Computed values

We ran RPBE on the exchange of a solute Rh atom with a neighboring Mo vacancy in Mo (#229) (2.73 Å jump with fractional vector 0.5, 0.5, 0.5) (remark: not checked against measurements) and found that its migration energy E_m is 0.79 eV.
When iPr-dad adsorbed on Ni(111) (iPr-dad: 1,4-diisopropyl-1,4-diazabutadiene) is calculated with r2SCAN+rVV10//rev-vdW-DF2 (remark: the same calculation in rev-vdW-DF2 missed its lab check on binding energies), the harmonic free energy of adsorption at 10 Pa and 200 °C is -1.66 eV, the harmonic free energy of adsorption at 10 Pa and 300 °C is -1.34 eV and the harmonic free energy of adsorption at 10 Pa and 400 °C is -1.02 eV.
When the reaction Ru(cyclo[CCHCHCHCH])(Cp)* → Ru(Cp)* + cyclo[CCHCHCHCH]* on Al-terminated RuAl(100) is calculated with RPBE//rev-vdW-DF2, the forward barrier E_a,fwd, referenced to the adsorbed reactant is 0.59 eV.
We ran r2SCAN+rVV10 on 12.5 cat.% La + 6.25 cat.% Ge co-doped tetragonal ZrO2 (P42/nmc) with compensating O vacancies on 3.12% of O sites (stress-free, one quasi-random Zr26La4Ge2O62 cell) (remark: the tetragonal cell is distorted, and is tetragonal only on average) and found that its average AIM (Bader) charge of La is 2.15 e, its average AIM (Bader) charge of Zr is 2.69 e, its average AIM (Bader) charge of Ge is 2.49 e and its average AIM (Bader) charge of O is -1.35 e.
When breakdown of CCC already adsorbed on Al/Co-terminated CoAl(110) into C2* and adsorbed C is calculated with harmonic transition-state theory on r2SCAN+rVV10//rev-vdW-DF2 (remark: the same calculation in rev-vdW-DF2 missed its lab check on barriers; the program warned about an electronic state; the slab's lower magnetic state isn't used), the log₁₀(k_−1/s⁻¹), reverse step, per site with θ = 1 for each reacting adsorbate, T = 300 °C is 3.8.
We ran optB86b-vdW on 4-layer MoSe2 with AbA CaC BcB CbC stacking (sites lettered from the bottom, anions in capitals) (remark: not checked against measurements) and found that its vertical distance between the adjacent surface atomic planes of layers 1 and 2, counted from the bottom is 3.167 Å, its vertical distance between the adjacent surface atomic planes of layers 2 and 3, counted from the bottom is 3.168 Å and its vertical distance between the adjacent surface atomic planes of layers 3 and 4, counted from the bottom is 3.174 Å.
We ran harmonic transition-state theory on rev-vdW-DF2 on H2(ads) → 2 H(ads) on Rh(111) with 11.9 preadsorbed O atoms per nm² (1.01 nm² cell) (remark: this method missed its lab check on clean surfaces' barriers) and found that its lg(k_fwd/s⁻¹) at 200 °C is 11.4, its lg(k_fwd/s⁻¹) at 300 °C is 11.7, its lg(k_fwd/s⁻¹) at 400 °C is 11.8, its log₁₀(k_−1/s⁻¹), reverse step, per site with θ = 1 for each reacting adsorbate, T = 300 °C is 11.0 and its common logarithm of the reaction probability per surface collision from the gas phase at 300 °C, layer blocking not included is -2.4.
When ZnI2 (I41/acd) is calculated with r2SCAN+rVV10//rev-vdW-DF2 (remark: not checked against measurements), the heat of formation at 298 K from solid zinc and I2 gas at 1 bar, with harmonic phonons is -0.929 eV per atom.
We ran RPBE on N2H4 adsorbate on a clean TiN(100) substrate (coverage 0.86 per nm², intact) (remark: the program warned about an electronic state) and found that its shortest bond from adsorbate N to surface Ti is 2.39 Å.
When intact adsorbed SiH(NMe2)3 on α-cristobalite SiO2(101) surface with 4.9 single silanol groups per nm² (coverage 0.61 per nm²) is calculated with r2SCAN on r2SCAN+rVV10 geometries, the adsorbate-induced VL shift vs. the surface before adsorption is -0.45 eV.
We ran r2SCAN on HSE06 geometries on a pair made of a Si vacancy and a N vacancy in beta-Si3N4 (#176) (charge 0, spin 1/2, on the N site with 3 Si at a mean 1.73 Å, about Cs symmetry, nucleus: Si with 4 N at 1.63 to 1.77 Å, 4.28 Å from the atom with the most spin, mean of 2 alike) (remark: the isotropic part lacks core polarization) and found that its ²⁹Si isotropic hyperfine coupling constant is 2.86 MHz and its ²⁹Si anisotropic HFCC A_aniso (A∥ = A_iso + 2A_aniso) is -0.58 MHz.
We ran DFT (LDA) on layered hexagonal (held flat) AlN with B on 25% of the cation sites, with the dopants confined to every second basal plane (stress-free, Al36B12N48 cell) (remark: not checked against measurements) and found that its lattice parameter a is 3.239 Å and its c lattice parameter is 3.991 Å.